First-principles data

wurtzite InN in P6₃mc, hexagonal, (112̄0) face, 5.2 Å film by DFT-LDA -> mean distance to the nearest neighbour 2.066 Å, distance between the film's outermost nuclei 3.562 Å, shortest distance between two atoms 2.040 Å
Cd₂Zn₂S₃Se in P3m1, trigonal, Hg_Zn defect (site 1 of 2), 1 in 8 by DFT (PBEsol) -> lattice constant a 4.007 Å, lattice constant c 13.31 Å, mean distance from the doped site to its 4 nearest neighbours 2.553 Å, change in volume per atom 1.724 %
MgCd2Zn3O6 in Cm, neutral Cd-on-Zn antisite (site 1 of 3), 36-atom cell, from the pure elements by DFT (PBE) -> formation energy 1.01 eV
Ge7Si in C2/m, (110) surface, 13.0 Å film, hydrogen-capped by HSE06@PBE -> ionization energy 4.73 eV
NiCuAl in P3m1, trigonal, Ni_Al[0] defect, 27-atom cell, from the pure elements by optB88-vdW (remark: doubtful: it includes the strain energy of another functional's geometry) -> formation energy -0.61 eV
Si₄C₃Ge in Cm, monoclinic by PBE+D3 (remark: doubtful: it includes the strain energy of another functional's geometry) -> formation energy 0.20 eV per atom
ordered Zr₀.₅Ti₀.₅N in Pmmn, orthorhombic by DFT (PBEsol) -> formation energy -1.91 eV per atom
ordered Mg₀.₂Hg₀.₈S in I4̄m2, tetragonal, (100) face, 4.1 Å film by DFT (PBEsol) -> ionization energy 5.64 eV